Computed values

Q: What does r²SCAN+rVV10 give for BaSrAg2As2 in #164?
A: The conduction-band effective mass parallel to the ab plane is 0.054 mₑ and the electron effective mass along [001] is 0.46 mₑ.

Q: What does r²SCAN+rVV10 give for C15H9BrN2O3S in P-1?
A: The electron effective mass along a direction 10° from [1−10] is 2.2 mₑ, the electron effective mass along a direction 7° from [110] is 12 mₑ and the conduction-band effective mass at 5° from the normal to the (001) plane is 25 mₑ.

Q: What does r²SCAN+U give for K2Fe(TeO4)2·2H2O in #2?
A: The electron effective mass along a direction 15° from [1−1−1] is 0.59 mₑ, the m_e* (16° from a*) is 0.68 mₑ and the electron effective mass along a direction 6° from [01−1] is 0.71 mₑ.

Task: estimate the r²SCAN+rVV10 result for Tl3Ce3PaS8 in R-3m.
Answer: conduction-band effective mass parallel to the ab plane 9.0 mₑ and electron effective mass along [001] 36 mₑ

Q: What does r²SCAN+rVV10 give for NH4CH2NS2 in #9?
A: The conduction-band effective mass at 14° from the a axis is 1.4 mₑ, the conduction-band effective mass at 14° from the normal to the (001) plane is 2.1 mₑ and the electron effective mass along the b axis is 3.1 mₑ.

Q: What does r2SCAN give for K3Tl3CdF8 in R-3m?
A: The conduction-band effective mass parallel to the ab plane is 0.47 mₑ and the electron effective mass along [001] is 4.8 mₑ.

Q: What does r²SCAN+rVV10 give for C11H9F3N4O2 in P-1?
A: The electron effective mass m_e* along the a direction is 5.9 mₑ.

Q: What does r2SCAN give for TlMnIO6 in #149?
A: The conduction-band effective mass parallel to the ab plane is 1.8 mₑ and the electron effective mass along [001] is 5.2 mₑ.